Within HSE06, a platinum interstitial defect in alpha-aluminum(III) oxide (μ_tot(q = +2) = 0 μB, μ_tot(q = +1) = 1 μB) (remark: such values missed their lab check) is found to have an energy released on relaxing charge state +2 from the equilibrium geometry of charge state +1 to its own of 1.90 eV, a Huang–Rhys factor S for relaxation in charge state +2 from the geometry of charge state +1 of 81, an effective mode energy in charge state +2, one-dimensional +2/+1 configuration coordinate of 20 meV, an energy released on relaxing charge state +1 from the equilibrium geometry of charge state +2 to its own of 1.96 eV, a Huang–Rhys factor S for relaxation in charge state +1 from the geometry of charge state +2 of 77 and an effective mode energy in charge state +1, one-dimensional +2/+1 configuration coordinate of 21 meV.
the reaction AlCpI2* → AlCpI* + I* on Al/Cu-terminated θ-CuAl2(101) was studied in harmonic transition-state theory on rev-vdW-DF2 (remark: this method missed its lab check on barriers), where its log10 of the forward rate coefficient in s⁻¹ at 200 °C equals 12.5, its log10 of the forward rate coefficient in s⁻¹ at 300 °C equals 12.5, its log10 of the forward rate coefficient in s⁻¹ at 400 °C equals 12.5 and its base-10 logarithm of the reactive sticking coefficient at 300 °C equals 0.0.
Within r2SCAN+rVV10, one N atom on free-standing monolayer h-BN with a four-atom hole (one N and its three neighbours) whose 6 rim atoms are replaced by O (at the transition state for passing through) (remark: changing places with one of the sheet's atoms may be far easier) is found to have a ΔE_def of the membrane of 0.02 eV and a total m_spin of 3 Bohr magnetons.
Within r2SCAN ΔSCF on r2SCAN+rVV10 geometries, a Ti atom (in C2H7O3Ti; bonded to 3 O, and to 2 O of the surface) of the adsorbed product of the step O-Ti(OMe)3* + H2O → O-Ti(OH)(OMe)2* + MeOH (earlier: Ti(OMe)4 monomer binds at O-H and loses OMe as MeOH) on hydroxylated anatase TiO2(001), with 4.7 terminal OH per nm² (coverage 0.78 per nm²) (remark: its lab check passed, but had no case like this; the real surface's full reconstruction is left out; its calibration, in a metal, may not carry over; the product may have lower forms; less sure for a transition metal in a compound) is found to have a Ti 2p3/2 core-level binding energy (CLBE, from the surface's pre-adsorption vacuum level, aligned to one measured peak) of 463.09 eV.